DFT results

With DFT (PBE), we obtain for In5GaN6 [P3m1] an a of 3.524 Å and a cell length c of 17.16 Å.
Calculations on tellurium on the iodine site in antimony sulfide iodide (SbSI) [Pnma, No. 62] (12.5% Te) with PBE+D3(BJ) yield an a of 8.430 Å, a unit-cell parameter b of 4.057 Å, a cell length c of 9.997 Å, an average bond length at the dopant site (2 nearest neighbors) of 3.009 Å and a ΔV_atom/V_atom of -1.127 %.
Calculations on cadmium on the indium site in ZB indium(III) phosphide (1 in 16) with DFT (PBE) yield an a of 5.955 Å, an average bond length at the dopant site (4 nearest neighbors) of 2.577 Å and a ΔV_atom/V_atom of -0.186 %.
Calculations on galena (PbS) [Fm-3m] with DFT (PBE) yield an a of 6.004 Å, a ρ of 7.345 g cm⁻³, an avg. NN distance rNN of 3.002 Å and a shortest interatomic distance of 3.002 Å. Experiment gives PbS (Fm-3m) a = 5.936 Å (galena) and a density of 7.6 g/cm³ (cubic, 298 K).
Calculations on sulfur on the phosphorus site (site 4 of 6) in GaAl7P8 [Pm, No. 6] (1 in 16) with DFT (r2SCAN) yield an a of 6.325 Å, a unit-cell parameter b of 7.759 Å, a cell length c of 6.698 Å, an average bond length at the dopant site (4 nearest neighbors) of 2.432 Å and a ΔV_atom/V_atom of 0.063 %.
With DFT (r2SCAN), we obtain for tin on the silicon site in MnP-type platinum silicide (1 in 16) an a of 5.671 Å, a unit-cell parameter b of 3.629 Å, a cell length c of 5.979 Å, an average bond length at the dopant site (8 nearest neighbors) of 2.751 Å and a ΔV_atom/V_atom of 2.042 %.
Calculations on Zn substituting for In (next to 4 N) in In5AlN4As2 [Cm] (1 in 15) with DFT (PBEsol) yield an a of 6.519 Å, a unit-cell parameter b of 11.00 Å, a cell length c of 6.463 Å, an average bond length at the dopant site (4 nearest neighbors) of 2.345 Å and a ΔV_atom/V_atom of 0.255 %.
Calculations on zirconium on the lanthanum site in lanthanum hexaboride (LaB6) [Pm-3m, No. 221] (1 in 4) with DFT (r2SCAN) yield an a of 4.140 Å and a ΔV_atom/V_atom of -0.938 %.